## HfO2 (Pca21), Mg on Hf's site next to Si on Hf's site, charge -1, spin 1/2, about C1 symmetry, nucleus: Hf with 7 O at 2.03 to 2.44 Å, 2.44 Å from the atom with the most spin
HSE06 results
remark: this charge is never the stable one; the electron may be partly the host's own; the isotropic part lacks core polarization
smallest-magnitude principal value of the ¹⁷⁷Hf hyperfine tensor: -4.94 MHz
principal component of A(¹⁷⁷Hf) with the second-largest magnitude: -5.12 MHz
¹⁷⁷Hf A-tensor eigenvalue of largest magnitude: -5.43 MHz